DFT results

Within r2SCAN, Co5Al4Si (P4/mmm) is found to have a modulus of rigidity (G) of 118 GPa and a Young's modulus (Y) of 295 GPa.

ordered PbSe$_{0.5}$S$_{0.5}$ (R$\bar{3}$m, rhombohedral) was studied in r²SCAN+rVV10, where its modulus of rigidity (G) equals 32 GPa and its Young's modulus (Y) equals 80 GPa.